Computed values

| crystal | symmetry | case | functional | remark | electron effective mass m* [m_e] | experiment |
|---|---|---|---|---|---|---|
| RbCaScN2 | P-4m2, #115 | - | GGA-PBE | - | 0.41 | - |
| Cs4CdNi3F12 | R-3m, #166 | +1.2% isotropic strain within the (0001) plane | r²SCAN | doubtful | 6.80 | - |
| ordered PbZr0.5Hf0.5O3 | I4mm, #107 | - | LAK | - | 0.34 | - |
| Na2MoO4 | Fd-3m | +0.5% uniaxial strain along [001] | r²SCAN | doubtful | 4.86 | - |
| Pb6S5Se | C2/m, #12 | - | GGA-PBE | doubtful | 0.15 | - |
| cubic SrSnO3 | Pm-3m | - | GGA-PBEsol | - | 0.20 | - |
| 4H-SiC | P63mc, #186 | -0.8% isotropic strain within the (0001) plane | GFN1-xTB (tight binding) | - | 0.53 | unstrained SiC (4H, P63mc): electron mass = 0.36 m_e (conductivity) |
| MgO | - | - | GGA-PBE | - | 0.34 | - |
| CdPbSSe | R3m | +1.5% biaxial strain in the (11-20) plane, other dimensions held | GGA-PBEsol | - | 0.21 | - |
| Sr2ZrSnO6 | I4/m, #87 | -0.75% isotropic strain within the (100) plane | GGA-PBEsol | doubtful | 0.52 | - |
| Ba3ZrTi2O9 | P-3m1 | +1.5% shear strain between [0001] and [1-100] | GGA-PBEsol | - | 0.60 | - |
| ordered NaTa0.5Nb0.5O3 | C2, #5 | - | GGA-PBE | doubtful | 2.48 | - |
| SrAgSF | P4/nmm | - | BLYP | - | 0.34 | - |
| BiSb5Te9 | - | isolated sheet | LAK | - | 0.11 | - |
| SnSSe | P-3m1, #164 | - | DFT-LDA | - | 0.30 | - |
| AlGa2P2As | Imm2, #44 | - | revPBE | - | 0.10 | - |
| ordered TiPtSi0.5Ge0.5 | P-4m2, #115 | -1.6% isotropic strain within the (001) plane | GGA-PBE | doubtful | 0.49 | - |
| Bi2FeAlO6 | R3, #146 | - | GGA-PBEsol | doubtful | 5.39 | - |
| YGa2InN4 | I-4m2, #119 | - | rVV10 | doubtful: the gap is so narrow that the bands may be inverted | 0.06 | - |
| ordered Mg0.2Cd0.8Se0.4Te0.6 | I-4m2, #119 | +1.5% axial strain in the [110] direction | GGA-PBEsol | - | 0.07 | - |
| Hf3GeSi2N8 | Pm | - | GGA-PBEsol | - | 0.40 | - |
| Sc2O2Se | I4/mmm, #139 | - | GGA-PBEsol | - | 2.92 | - |
| InGaAsCl | R3m, #160 | - | rev-vdW-DF2 | - | 0.54 | - |
| Sr2HfSnO6 | I4/m, #87 | -2% axial strain in the [110] direction | r²SCAN | - | 0.40 | - |